Computed values

r²SCAN predicts that Co6Nb4Ta3 [R-3m] has a Ta 5d PDOS at EF (states/eV/Ta atom) of 0.62, a Nb 4d PDOS at EF (states/eV/Nb atom) of 0.97 and a Co 3d PDOS at EF (states/eV/Co atom) of 0.76.

r²SCAN gives ZnAg14Si [Amm2] an Ag 4d PDOS at EF (states/eV/Ag atom) of 0.046, a Zn 3d PDOS at EF (states/eV/Zn atom) of 0.007 and a Si 3p PDOS at EF (states/eV/Si atom) of 0.61.